DFT results

* low-density amorphous InGaZnO$_4$ (5.24 g/cm³), O atom (bonded to 3 In; 3.34 Å from the defect) at interstitial H (charge -1; as H on metal; nearest metals Ga at 1.6 Å, Zn at 1.7 Å, In at 3.3 Å, Ga at 3.4 Å and In at 3.4 Å): r2SCAN (remark: such values missed their lab check; a learned potential made the glass; usually not the lowest form at this charge) ¹⁷O quadrupole coupling constant (C_Q) 5.00 MHz, electric field gradient asymmetry parameter 0.23
* gaseous SiH2(nBu), name: butyldihydridosilicon: ωB97M-V without VV10//ωB97X-D3(BJ) magnitude of the dipole moment 1.07 D